First-principles data

At the MS2 level, trigonal HfTaSnS6 in P3m1 (on the lattice of HfTaSnSe6) shows a calculated band gap of 0.0 eV. At the PBEsol+DMFT level, tetragonal CoAg6Al in P4/mmm (on the lattice of CoPt6Al) shows a largest lasting moment of a d shell in the paramagnet of 1.761 μB and a largest instantaneous moment of a d shell of 1.895 μB. According to r2SCAN, monoclinic La3Y3P2As4 in C2 (-1.5% uniaxial strain along [010]) has a density of states within about 0.4 eV of the Fermi level of 0.087 states/eV per atom, an energy relative to the unstrained cell of 2.171 meV/atom and a uniaxial stress, positive in tension of -1.733 GPa. At the N12-SX level, triclinic C6H8B2O4 in P-1 shows a calculated smallest direct gap of 4.431 eV. At the r2SCAN level, orthorhombic Sr3GeO in Pnma (at 6 GPa) shows a longest distance from Ge to its first shell of neighbours of 3.477 Å and a change in volume of -9.355 %. At the r2SCAN level, rhombohedral CaAl2 in R-3m shows a density of 2.095 g/cm³, a mean distance to the nearest neighbour of 2.888 Å, a lattice constant a of 3.594 Å, a lattice constant c of 19.98 Å and a mean distance from the Al site to its 7 nearest neighbours of 3.057 Å. When CaAl2 (Fd-3m) is measured, the density is 2.405 g/cm³ (X-ray density). At the r2SCAN level, AuAl in P213 shows a density of 11.24 g/cm³, a mean distance to the nearest neighbour of 2.606 Å, a lattice constant a of 5.096 Å and a mean distance from the Au site to its 13 nearest neighbours of 2.944 Å. In experiments on AuAl (distorted MnP (B31) type, P21/m), the density is 11 g/cm³ (X-ray density, Guinier X-ray diffraction). According to MACE-MPA-0 (machine-learned potential), tetragonal Cd5SeTe4 in I-4m2 has a volume of 35 Å³/atom. According to PET-OMat-S (machine-learned potential), tetragonal ZrGeSi4N8 in I-4 (remark: doubtful: the cell is unstable against strain in DFT) has a shear modulus (Hill average) of 79.46 GPa, a Young's modulus (Hill average) of 211.1 GPa, an elastic constant C11 of 276.3 GPa, an elastic constant C12 of 214.1 GPa, an elastic constant C13 of 164.5 GPa and an elastic constant C33 of 233.4 GPa. At the WC level, alpha-cristobalite SiO2 shows a mean electron mass of 0.54 m_e. Experiment gives SiO2 (amorphous) an electron mass of 0.5 m_e (film, tunnelling effective mass, thermally grown thin oxide, Fowler-Nordheim tunnelling). According to PBEsol, orthorhombic BaAuGa2 in Cmcm has a lowest optical phonon at the zone centre (negative if imaginary) of 53.32 cm⁻¹. According to r2SCAN, HgAlInS2Te2 in C2 has a mean distance from the Hg site to its 2 nearest neighbours of 2.675 Å. At the PBEsol level, Nb2WMo4 in Fmm2 (at 4 GPa) shows a density of states within about 0.2 eV of the Fermi level of 0.539 states/eV per atom. At the optPBE-vdW level, Mg2CdZnO4 in P3m1 (+2.4% biaxial strain in the (0001) plane) shows a calculated smallest direct gap of 0.893 eV. According to PBEsol, tetragonal Fe5Ga in P4/mmm has a net moment of 1.7 μB/atom. At the r2SCAN level, tetragonal Rb2ZnSnTe4 in I-42m shows a hole mass (harmonic mean over directions) of 0.705 m_e. At the r2SCAN-L level, rhombohedral NiCuF6 in R-3 shows a density of states within about 0.2 eV of the Fermi level of 0.340 states/eV per atom, a spin polarisation near the Fermi level of -100 % and a largest spin moment on one atom of 0.910 μB. According to r2SCAN50, CsAsH in C2/m has a calculated smallest direct gap of 3.561 eV. According to SevenNet-0 (machine-learned potential), tetragonal Pb2CdSTe2 in I4/mmm has an energy of formation of -0.4 eV/atom. According to WC, tetragonal Zn2SnSiSb4 in I-4 has a volume of 30 Å³/atom. At the PBEsol level, SrSc2HfO6 in P-6m2 shows an energy of formation of -3.0 eV/atom. At the HSE06 level, monoclinic Ga3Al2N3P2 in Cm shows a calculated smallest direct gap of 1.090 eV. At the PET-MAD-S 1.6 (machine-learned potential) level, orthorhombic Nb2Sn3Ge in Fdd2 (+1.2% uniaxial strain along [001]) shows a volume of 21 Å³/atom. At the r2SCAN level, HBr phase III in Cmc21 (+2.4% biaxial strain in the (001) plane) shows a mean electron mass of 0.39 m_e.